{"compound": "NaGaSe2", "space_group": "I-42d", "method": "r²SCAN", "volume [A^3/atom]": 26.4}
{"compound": "Ga4Ti7O16", "space_group": "R-3m", "method": "r²SCAN", "volume [A^3/atom]": 12.5}